{"formula": "low cristobalite (silica)", "case": "(001) facet, film thickness 5.2 Å", "xc": "BKS (force field)", "γ_surf [J m⁻²]": 3.13, "experiment": "SiO2 (phase not stated): mean surface energy = 0.3 J/m²"}
{"formula": "HZO (100) surface", "sg": "I-4m2", "case": "film thickness 8.0 Å", "xc": "GGA-PBE", "remark": "doubtful: it includes the strain energy of another functional's geometry", "γ_surf [J m⁻²]": 0.90}
{"formula": "Ga2NP", "sg": "R3m", "case": "(11-20) surface, 3.6 Å film", "xc": "SevenNet-l3i5 (machine-learned potential)", "γ_surf [J m⁻²]": 0.27}
{"formula": "BaSrO₂ (11-20) surface", "sg": "R-3m", "case": "film thickness 3.8 Å", "xc": "rigid-ion Morse (force field)", "γ_surf [J m⁻²]": 0.96}
{"formula": "PtNiSi₂ (100) surface", "sg": "Pmn2₁", "case": "film thickness 5.3 Å", "xc": "PET-OMat-S (machine-learned potential)", "γ_surf [J m⁻²]": 1.46}
{"formula": "CdSnSb₂ (11-20) surface", "sg": "P3m1", "case": "film thickness 4.6 Å", "xc": "PET-OMat-S (machine-learned potential)", "γ_surf [J m⁻²]": 0.27}
{"formula": "Ti₂CoCuSb₂ (11-20) surface", "sg": "R3m", "case": "film thickness 4.2 Å", "xc": "GGA-PBEsol", "γ_surf [J m⁻²]": 1.35}
{"formula": "CdSb₂ (100) surface", "sg": "Pna2₁", "case": "film thickness 22.7 Å", "xc": "PET-OMAD-S (machine-learned potential)", "γ_surf [J m⁻²]": 0.24}
{"formula": "PtNiGeSi", "sg": "Pmm2", "case": "(110) surface, 7.1 Å film", "xc": "PET-OMat-S (machine-learned potential)", "γ_surf [J m⁻²]": 0.55}
{"formula": "LaGeSn (100) surface", "sg": "I-4m2", "case": "film thickness 8.7 Å", "xc": "DFT-LDA", "remark": "doubtful: it includes the strain energy of another functional's geometry", "γ_surf [J m⁻²]": 0.90}
{"formula": "Co₄HfZrSi₄ (010) surface", "sg": "C2/m", "case": "film thickness 5.5 Å", "xc": "r²SCAN", "γ_surf [J m⁻²]": 2.80}
{"formula": "wurtzite cadmium telluride (11-20) surface", "case": "film thickness 6.9 Å", "xc": "MACE-MPA-0 (machine-learned potential)", "γ_surf [J m⁻²]": 0.16}
{"formula": "CuSn₄ (110) surface", "sg": "Ccce", "case": "film thickness 5.6 Å", "xc": "PET-MAD-S 1.6 (machine-learned potential)", "remark": "doubtful", "γ_surf [J m⁻²]": 0.40}
{"formula": "InGa₂Al₂As₅ (010) surface", "sg": "Imm2", "case": "film thickness 6.1 Å", "xc": "TPSS", "remark": "doubtful: it includes the strain energy of another functional's geometry", "γ_surf [J m⁻²]": 0.63}
{"formula": "CdHgSeTe (11-20) surface", "sg": "P3m1", "case": "film thickness 9.1 Å", "xc": "GGA-PBE", "γ_surf [J m⁻²]": 0.12}
{"formula": "Y2ScAlO6", "sg": "P-6m2", "case": "(11-20) surface, 3.5 Å film", "xc": "PET-OMat-S (machine-learned potential)", "γ_surf [J m⁻²]": 0.90}